Simulation summary

4H-SiC (P63mc) | LDA | energy relative to the R3m structure: 0.00 meV/atom